Computed values

crystal; space group; theory; result
MnH₂F₆; C2/c, No. 15; r2SCAN+U+rVV10; "hole mass (along b) 11 m_e; hole mass (along a) 11 m_e; hole mass (normal to the ab plane) 17 m_e"
C₂H₅N₃S₂; P2₁, No. 4; r2SCAN+rVV10; "hole mass (along b) 3.7 m_e; hole mass (at 8° from the normal to the bc plane) 4.5 m_e; hole mass (at 8° from c) 15 m_e"
TlRu(SO4)2; C2/m; DFT (r2SCAN); "hole mass (along a) 4.9 m_e; hole mass (along b) 7.0 m_e"
SrZnAsO; P3̄m1, No. 164; DFT (r2SCAN); hole mass (in the ab plane) 0.32 m_e